Simulation summary

crystal	symmetry	functional	bulk elastic modulus [GPa]
Mg$_5$ZnSe$_6$	C2/m, monoclinic	MACE-MPA-0 (machine-learned potential)	63